- monoclinic hafnium oxide, nitrogen–silicon complex (N_O–Si_Hf), charge 0, spin 1/2, on the O site with 4 Hf at a mean 2.20 Å, about C1 symmetry, nucleus: Hf with 6 O at 2.03 to 2.23 Å and 1 N at 2.44 Å, 2.44 Å from the atom with the most spin: DD-PBE0 on HSE06 geometries (remark: this charge is never the stable one; the isotropic part lacks core polarization) isotropic component of the ¹⁷⁷Hf hyperfine tensor -0.75 MHz, axial part (A∥ − A_iso)/2 of the ¹⁷⁷Hf hyperfine tensor 2.67 MHz